With r2SCAN+rVV10, we obtain for the band of the bend of OH bonded to Ga and In (the 3rd highest in wavenumber of 4 such; one mode per cell) at the reacting site before the step O-SiH2(NEt2)* + H2O → O-SiH2(OH)* + HNEt2 (earlier: SiH2(NEt2)2 binds at O-H and loses NEt2 as HNEt2) on amorphous InGaZnO4 with 6.9 OH per nm² (1.2 nm² cell) (remark: such values missed their lab check in r2SCAN+rVV10; one small patch, and a learned potential made the glass) a harmonic vibrational frequency of 812 cm-1 and a harmonic frequency with H replaced by D of 634 cm-1. With r2SCAN+rVV10, we obtain for the band of the O-H stretch of weakly hydrogen-bonded OH bonded to Si (the lower in wavenumber of 2 such; one mode per cell) at the reacting site after the step O-MoOCl3* + H2O → O-MoOCl2(OH)* + HCl (earlier: MoOCl4 binds at O-H and loses Cl as HCl) on alpha-cristobalite SiO2 (101) surface carrying 4.9 × 10¹⁴ single silanols/cm² (simulation cell of 1.6 nm²) (remark: such values missed their lab check in r2SCAN+rVV10; the product may have lower forms) a harmonic vibrational frequency of 3665 cm-1 and a harmonic frequency with H replaced by D of 2670 cm-1. With HSE06 at r2SCAN's lattice, we obtain for interstitial H in θ-Al2O3 [C2/m] (charge -1, Cs symmetry, local vibrational mode: the highest of 3, an asymmetric Al-H-Al stretch) a harmonic frequency of 2032 cm-1. Calculations on the band of the Hf-N stretch of N bonded to two C and Hf (mixed with the rock of CH3 bonded to C; the highest in wavenumber of 3 such; one mode per cell) at the reacting site after the step O-H* + Hf(NEtMe)4 → O-Hf(NEtMe)3* + HNEtMe on Ge(100)-(2×1):H,OH (one of each per dimer, OH at the same end of every dimer in a row) (simulation cell of 1.3 nm²) with rev-vdW-DF2 (remark: the product may have lower forms) yield a harmonic vibrational frequency of 556 cm-1. Calculations on a gain peak (mostly the antisymmetric stretch of H bonded to two B) in the infrared difference spectrum (after less before, reacting groups only, field normal to the surface, 20 cm-1 line width) of the step Si-H* + B2H6 → Si-B2H5* + H2 on H/Si(100)-(2×1) at 1 ML coverage (one H on each dimerized Si) (simulation cell of 1.2 nm²) with r2SCAN+rVV10 (remark: the product may have lower forms) yield a harmonic vibrational frequency of 1626 cm-1. With r2SCAN+rVV10, we obtain for the band of the Si-N stretch of NH bonded to Hf and Si (one mode per cell) at the reacting site after the step N-H* + Hf(NMe2)4 → N-Hf(NMe2)3* + HNMe2 on β-phase Si3N4 (0001) surface with areal densities of 6.0 NH2/nm² and 6.0 NH/nm² (simulation cell of 1.5 nm²) (remark: such values missed their lab check in r2SCAN+rVV10; the product may have lower forms) a harmonic vibrational frequency of 892 cm-1. Calculations on the band of the C-C stretch of CH bonded to two C and Ru (mixed with the bend of CH bonded to two C and Ru; the 2nd highest in wavenumber of 5 such; 2 modes per cell) at the reacting site after the step RuCp2 → Ru(C5H5)* + C5H5* on uncovered (0001) face of ruthenium (simulation cell of 1.0 nm²) with GGA-PBEsol (remark: such values missed their lab check in r2SCAN+rVV10; the product may have lower forms) yield a mean harmonic wavenumber weighted by IR intensity of 1269 cm-1. With RPBE at r2SCAN's lattice, we obtain for S on O's site next to a vacancy of O in wurtzite ZnO [P63mc] (charge 0, Cs symmetry, local vibrational mode: the 2nd highest of 3, in a phonon gap) (remark: its lab check passed, but had no case like this) a harmonic frequency of 356 cm-1. Calculations on an O atom occupying a S lattice site adjacent to an O atom occupying a S lattice site (O_S–O_S) in molybdenite (MoS2) [P63/mmc] (2H polytype, at the measured lattice, charge 0, D3h symmetry, local vibrational mode: the highest of 4, shared by the defect's O and O) with RPBE yield a harmonic frequency of 629 cm-1. With rev-vdW-DF2, we obtain for the band of the rock of CH3 bonded to N (the 3rd highest in wavenumber of 4 such; one mode per cell) at the reacting site before the step NMe2* → NMe* + CH3* (earlier: NMe2 is adsorbed alone) on bare Mo(110) (1.1 nm² cell) (remark: such values missed their lab check in r2SCAN+rVV10) a harmonic vibrational frequency of 1040 cm-1. With r2SCAN+rVV10, we obtain for the band of the bend of OH bonded to two Hf (mixed with the antisymmetric Hf-O stretch of OH bonded to two Hf; the 3rd highest in wavenumber of 4 such; one mode per cell) at the reacting site after the step O-H* + HfCl4 → O-HfCl3* + HCl on amorphous HfO2 with a surface OH density of 6.7 nm⁻² (simulation cell of 1.2 nm²) (remark: such values missed their lab check in r2SCAN+rVV10; one small patch, and a learned potential made the glass; the product may have lower forms) a harmonic vibrational frequency of 606 cm-1. With RPBE at r2SCAN's lattice, we obtain for a N atom occupying a P lattice site adjacent to a S atom occupying a P lattice site (N_P–S_P) in GaP (charge +1, Cs symmetry, local vibrational mode: the 2nd highest of 3) a harmonic vibrational frequency (64-site supercell, single k-point) of 473 cm-1. With HSE06 at r2SCAN's lattice, we obtain for an Al atom occupying an In lattice site adjacent to a N atom occupying an O lattice site (Al_In–N_O) in bixbyite In2O3 (charge +2, C1 symmetry, local vibrational mode: the highest of 3 found about its light atoms, mainly a stretch of O-N) (remark: its lab check passed, but had no case like this) a harmonic frequency of 1118 cm-1. With GGA-PBEsol, we obtain for the band of the C-C stretch of CH bonded to two C and Ru (the lower in wavenumber of 2 such; one mode per cell) at the reacting site after the step RuCp2 → Ru(C5H5)* + C5H5* on uncovered (111) face of aluminum (simulation cell of 1.1 nm²) (remark: such values missed their lab check in r2SCAN+rVV10; the product may have lower forms) a harmonic vibrational frequency of 1107 cm-1. With GGA-PBEsol, we obtain for the band of the symmetric C-H stretch of CH3 bonded to N (6 modes per cell) at the reacting site after the step O-H* + Hf(NMe2)4 → O-Hf(NMe2)3* + HNMe2 on Si0.5Ge0.5(100), dimers OH-terminated on Si and H-terminated on Ge, alternating sides along the row (simulation cell of 1.2 nm²) (remark: one random arrangement of the alloy; the product may have lower forms) a mean harmonic wavenumber weighted by IR intensity of 2840 cm-1. Calculations on the band of the bend of OH bonded to two Zr (the higher in wavenumber of 2 such; 3 modes per cell) at the reacting site after the step O-H* + SiMe3(NMe2) → O-SiMe3* + HNMe2 on hydroxylated m-ZrO2(001) (7.5 μ-OH per nm²) (simulation cell of 1.1 nm²) with r2SCAN+rVV10 (remark: such values missed their lab check in r2SCAN+rVV10; the product may have lower forms) yield a mean harmonic wavenumber weighted by IR intensity of 1087 cm-1 and a harmonic frequency with H replaced by D of 787 cm-1. Calculations on interstitial C in C [Fd-3m] (charge -2, Cs symmetry, local vibrational mode: the 3rd highest of 3 found about its light atoms) with HSE06 at r2SCAN's lattice (remark: the structure may be metastable in r2SCAN) yield a harmonic frequency of 1486 cm-1. Calculations on an O vacancy adjacent to interstitial H (V_O–H_i) in bixbyite Sc2O3 (charge +1, C1 symmetry, local vibrational mode: the 3rd highest of 3) with HSE06 at r2SCAN's lattice (remark: the H fills the vacancy) yield a harmonic frequency of 881 cm-1. With GGA-PBEsol, we obtain for the band of the Si-H stretch of SiH bonded to two Ge and Si (one mode per cell) at the reacting site after the step SiH3CH3(g) → SiH2CH3* + H* (at the two atoms of one dimer (bare Si and bare Si)) on clean 2×1-reconstructed Si0.25Ge0.75(001) surface (simulation cell of 2.5 nm²) (remark: the product may have lower forms) a harmonic vibrational frequency of 2082 cm-1.